First-principles data

With SevenNet-0 (machine-learned potential), we obtain for Ag2CdO4Si (space group No. 121) (on the lattice of Ag2ZnSiO4) a minimum optical phonon frequency ω_min at the Γ point (imaginary modes negative) of 20.89 1/cm.
Calculations on Ta4AlW5 (space group P4/mmm) (-0.5% biaxial strain in the (001) plane) with SevenNet-0 (machine-learned potential) yield a minimum optical phonon frequency ω_min at the Γ point (imaginary modes negative) of 41.01 1/cm.
Calculations on L12 Pd3Ti (space group No. 221) (-3% uniaxial strain along [111]) with r2SCAN yield a minimum optical phonon frequency ω_min at the Γ point (imaginary modes negative) of 130.5 1/cm.
With PBEsol, we obtain for Al2CoNi (space group No. 123) (on the lattice of CoNiZn2) a minimum optical phonon frequency ω_min at the Γ point (imaginary modes negative) of 174.6 1/cm.
Calculations on AsFe3Ni3Sb2 (space group No. 174) with PBEsol (remark: not the ground state) yield a minimum optical phonon frequency ω_min at the Γ point (imaginary modes negative) of 60.55 1/cm.
With HSEsol, we obtain for BiIn (space group No. 129) a minimum optical phonon frequency ω_min at the Γ point (imaginary modes negative) of 42.71 1/cm.
With r2SCAN, we obtain for AlAs2In2N (space group No. 119) a minimum optical phonon frequency ω_min at the Γ point (imaginary modes negative) of 70.75 1/cm.
Calculations on CdPbSe4Sn2 (space group No. 12) (+3% biaxial strain in the (010) plane) with r2SCAN yield a minimum optical phonon frequency ω_min at the Γ point (imaginary modes negative) of -34.92 1/cm.
With AM05, we obtain for CMo2 (space group No. 164) a minimum optical phonon frequency ω_min at the Γ point (imaginary modes negative) of 203.8 1/cm.
Calculations on V3AuCu (space group I4mm) with PET-OMat-S (machine-learned potential) yield a minimum optical phonon frequency ω_min at the Γ point (imaginary modes negative) of 109.6 1/cm.
With PBEsol, we obtain for C2NbV (space group No. 187) (on the lattice of TaNbC2) a minimum optical phonon frequency ω_min at the Γ point (imaginary modes negative) of 242.6 1/cm, a phonon-induced electrical resistivity parallel to the basal plane at room temperature of 48.48 μΩ cm, a phonon-induced electrical resistivity in the c direction at room temperature of 20.32 μΩ cm, a total EPC strength λ of 1.226 and a conduction-electron mean free path at room temperature of 3.144 nm.
Calculations on CoTi3 (space group No. 71) with MEAM (force field) (remark: doubtful: it relaxed to a cell whose proportions differ from the given one's by over 8%) yield a minimum optical phonon frequency ω_min at the Γ point (imaginary modes negative) of 123.1 1/cm.
With PBEsol, we obtain for CdHgS3SeZn2 (space group No. 38) (+2.25% biaxial strain in the (100) plane) a minimum optical phonon frequency ω_min at the Γ point (imaginary modes negative) of 31.55 1/cm.
With r2SCAN, we obtain for AuPt2Zn (space group No. 119) (-3% biaxial strain in the (001) plane, other dimensions held) a minimum optical phonon frequency ω_min at the Γ point (imaginary modes negative) of 101.5 1/cm.
Calculations on AsIn4NPSb (space group No. 8) (+1.5% uniaxial strain along [010]) with PET-OMat-S+D3(BJ) (machine-learned potential) yield a minimum optical phonon frequency ω_min at the Γ point (imaginary modes negative) of 36.06 1/cm.
With HSE06+D3, we obtain for HfS4Sn (space group No. 156) a minimum optical phonon frequency ω_min at the Γ point (imaginary modes negative) of 16.72 1/cm.
With HSE06, we obtain for MoW3 (space group Immm) (-2% biaxial strain in the (010) plane) a minimum optical phonon frequency ω_min at the Γ point (imaginary modes negative) of 146.1 1/cm.
Calculations on Sn5S2Te3 (space group Cm) with PBEsol yield a minimum optical phonon frequency ω_min at the Γ point (imaginary modes negative) of 15.14 1/cm.
Calculations on AgBHg2Se4 (space group No. 82) (+1.6% biaxial strain in the (001) plane) with r2SCAN yield a minimum optical phonon frequency ω_min at the Γ point (imaginary modes negative) of 13.99 1/cm.
With PET-OMat-S (machine-learned potential), we obtain for KRbLaYTe4 (space group P2/m) (+1.6% biaxial strain in the (001) plane) a minimum optical phonon frequency ω_min at the Γ point (imaginary modes negative) of 44.66 1/cm.
Calculations on Cd4SnTe5 (space group No. 139) with PBEsol yield a minimum optical phonon frequency ω_min at the Γ point (imaginary modes negative) of 24.95 1/cm.
With PBEsol, we obtain for C5GeSi5Sn (space group No. 156) (at 5 GPa) a minimum optical phonon frequency ω_min at the Γ point (imaginary modes negative) of 61.60 1/cm.
With r2SCAN, we obtain for SScSe3TlZn (space group No. 1) a minimum optical phonon frequency ω_min at the Γ point (imaginary modes negative) of 56.90 1/cm, a mean high-frequency relative permittivity of 7.102 and a directionally averaged long-wavelength refractive index of 2.665.
With SevenNet-l3i5 (machine-learned potential), we obtain for Na3PS3 (space group No. 160) a minimum optical phonon frequency ω_min at the Γ point (imaginary modes negative) of 57.43 1/cm.